Calculated properties

DD-RSH-CAM run on 4H-SiC (P63mc), Mn on C's site, on the 2a site with 4 Si neighbours at a mean 1.89 Å finished: d_NN(Mn–Si) at q = 0 = 2.12 Å, Mn dopant offset from the lattice site at q = 0 = 1.08 Å, d_NN(Mn–Si) at q = -1 = 2.07 Å, Mn dopant offset from the lattice site at q = -1 = 1.05 Å